{"compound": "Dy3Pd2In3", "space_group": "Cmcm", "method": "r²SCAN+rVV10, for the best-conducting or the mean polarisation", "remark": "above a zero of ε1 at 2.84 eV that is too damped to count", "first plasmon energy Ep (best-conducting or mean polarisation) [eV]": 12.48}
{"compound": "Mg2VCl6", "space_group": "C2/m", "system": "temperature: 300, mass of: V, mass: 24.3", "method": "Boltzmann equation in r²SCAN+U+rVV10, with V's mass set to 24.3", "remark": "without scattering by spins", "phonon thermal conductivity in the c direction at 300 K from the BTE with r2SCAN+U force constants and an artificial mass for one element [W/m·K]": 4.56}